r2SCAN meta-GGA run on orthorhombic Co2Al (Cmmm, orthorhombic) finished: formation energy = -0.3 eV atom⁻¹
r2SCAN meta-GGA run on monoclinic ThB2O5 (C2/c, monoclinic) finished: formation energy = -3.2 eV atom⁻¹
r2SCAN meta-GGA run on Ni3Pt13 (Amm2) finished: formation energy = -0.1 eV atom⁻¹
r2SCAN meta-GGA run on rhombohedral Sr2Ni5Zn12 (R-3m, rhombohedral) finished: formation energy = -0.2 eV atom⁻¹
r2SCAN meta-GGA run on cubic FeCuAl2 (Fm-3m, cubic) finished: formation energy = -0.2 eV atom⁻¹
r2SCAN meta-GGA run on La3Ru2Zn9 (Immm) finished: formation energy = -0.3 eV atom⁻¹
r2SCAN+rVV10 run on monoclinic C6H15N3O7 (P2_1, monoclinic) finished: formation energy = -0.5 eV atom⁻¹
r2SCAN meta-GGA run on monoclinic LaC (C2/m, monoclinic) finished: formation energy = -0.2 eV atom⁻¹
r2SCAN meta-GGA run on orthorhombic CaHfF6 (Cmme, orthorhombic) finished: formation energy = -4.2 eV atom⁻¹
r2SCAN+U run on tetragonal ordered Sr0.5Ca1.5MnO4 (P4mm, tetragonal) finished: formation energy = -2.8 eV atom⁻¹
r2SCAN+rVV10 run on monoclinic CuClF10 (P2_1/c, monoclinic) finished: formation energy = -0.8 eV atom⁻¹
r2SCAN meta-GGA run on TaRuRhIr (Pmmm) finished: formation energy = -0.6 eV atom⁻¹